{"formula": "Zn on Mo's site in free-standing monolayer 2H-MoTe2", "xc": "HSE06", "remark": "not checked against measurements", "E_form (neutral, hcp Zn and bcc Mo references) [eV]": 3.34}
{"formula": "bulk GaAs (F-43m) in which 3.12% of the gallium sites are occupied by carbon (impurity density 6.9×10²⁰ cm⁻³)", "case": "non-SOC calculation, ordered array of neutral impurities, host at its undoped r2SCAN lattice constants", "xc": "LAK on r2SCAN geometries", "remark": "not checked against measurements; the conduction band edge is ill-defined", "energy of the lowest split conduction-band-edge level in the doped crystal relative to the undoped edge [eV]": -0.878, "unfolding weight of the lowest-energy CBM sublevel [%]": 28, "doping-induced energy shift of the second level from the bottom of the split CB edge manifold [eV]": 0.121, "spectral weight of the second-lowest level of the split conduction band edge [%]": 62}
{"formula": "α-Al₂O₃", "case": "defect pair of a substitutional Ga impurity at the Al site and a substitutional C impurity at the Al site, charge +1, C1 symmetry, local vibrational mode: the 2nd highest of 3", "xc": "PBEsol at r2SCAN's lattice", "remark": "its lab check passed, but had no case like this", "harmonic frequency [cm⁻¹]": 1383}
{"formula": "ligand redistribution Co(CH₂CHCH₂)(CO)₃(g) + AlCl₃(g) → CoCl(CO)₃(g) + Al(CH₂CHCH₂)Cl₂(g)", "xc": "PW6B95-D3(BJ)//ωB97X-D3(BJ) (ωB97X-V for some structures)", "remark": "not checked against measurements", "H(TS) − ΣH(isolated starting reactants) at 298 K for step 1 of 2 on the singlet path [kJ/mol]": -17.4}
{"formula": "low quartz (SiO₂)", "case": "substitutional Re impurity at the Si site, total spin moment of 2 μB in the +1 charge state and 1 μB in the 0 charge state", "xc": "DD-r2SCAN", "remark": "such values missed their lab check", "emission bandwidth at 0 K for electron capture by a center of charge +1 [eV]": 0.57, "emission linewidth at 0 K for hole capture by the 0 charge state [eV]": 0.60}
{"formula": "surface step from the adsorbed cyclopentadienyl ring to the CHCHCHCHCH adsorbate on ruthenium (101̄1)", "xc": "rev-vdW-DF2", "remark": "not checked against measurements", "surface reaction energy ΔE, each adsorbate in its own cell [eV]": -0.06}
{"formula": "HfZrO₄", "sg": "P1̄, no. 2", "case": "substitutional Mg impurity at the Hf site, ordered alloy", "xc": "HSE06", "remark": "this charge state isn't settled", "minimum Mg–O interatomic distance in charge state -2 [Å]": 2.04, "off-centre displacement of the Mg atom at charge -2 [Å]": 0.09}
{"formula": "amorphous In-Zn oxide (In:Zn = 5:1)", "case": "O atom (bonded to 4 In; 3.03 Å from the defect) (the lower in coupling of 2 such) at an O vacancy holding one H (charge +1; as H on metal; the missing O was bonded to 3 In and 1 Zn; nearest metals In at 2.0 Å, Zn at 2.5 Å, In at 2.6 Å, In at 2.8 Å and In at 3.0 Å)", "xc": "r2SCAN", "remark": "such values missed their lab check; a learned potential made the glass", "¹⁷O C_Q [MHz]": 1.22, "asymmetry parameter of the nuclear quadrupole interaction": 0.81}
{"formula": "non-crystalline In–Ga–Zn oxide with [In]:[Ga]:[Zn] = 2:1:1", "case": "O atom (bonded to 1 In, 1 Ga and 2 Zn; 2.70 Å from the defect) at interstitial H (charge -1; as a hydroxyl; nearest metals Ga at 2.3 Å, Ga at 2.4 Å, Zn at 2.6 Å, Zn at 2.6 Å and Zn at 2.6 Å)", "xc": "LAK on r2SCAN geometries", "remark": "such values missed their lab check; a learned potential made the glass; it may ionize in a larger cell; metals trap two of the electrons, and in HSE06 such forms are almost never as stable as charge +1; the sign means little, as η is near 1", "¹⁷O C_Q [MHz]": 3.57}
{"formula": "substitutional Mg on the Al site at the Σ5 (210)[001] symmetric tilt grain boundary in L1₂-ordered Al₃Sc", "case": "one segregated atom for every 1.12 nm² of boundary", "xc": "PBEsol", "remark": "not checked against measurements", "minimum segregation energy over all sites, relative to a substitutional site in bulk Al₃Sc (negative if bound) [eV]": -0.18}
{"formula": "the gas-phase dissociative ionization e⁻ + GeH2(SMe2) → GeH(SMe2)⁺ + H + 2 e⁻", "xc": "ωB97M-V//ωB97X-D3(BJ)", "remark": "not checked against measurements", "thermodynamic energy threshold E_thr at 0 K [eV]": 9.15}
{"formula": "clean TiN(100) surface", "case": "reaction MoCp2H2 → MoH2(C5H5)* + C5H5* (MoCp2H2 = bis(cyclopentadienyl)dihydridomolybdenum) at a full inhibitor layer of acetylacetone (enol) (bound by Hacac → C5H7O2* + ½ H2; 3.4 per nm²), less one molecule per cell,, simulation cell cross-section 1.78 nm²", "xc": "r2SCAN+rVV10", "remark": "not checked against measurements; a structure isn't fully relaxed; from a constrained structure, not a true saddle; its electronic state is in doubt", "ΔE‡ relative to the separated reactants [eV]": 3.32, "barrier height measured from the adsorbed state [eV]": 3.85, "change in transition-state energy due to the inhibitor (inhibited − uninhibited, most favorable site on each) [eV]": 5.39}